Computed values

## single W adatom on Cu(111) with Pt in a quarter of its top layer
RPBE results
remark: the same calculation in r2SCAN+rVV10 missed its lab check on metal adatoms; the adatom is metastable, as it's lower once it enters or rearranges the surface; the added element's arrangement is assumed
adsorption energy referenced to the isolated gas-phase atom (negative if bound): -2.971 eV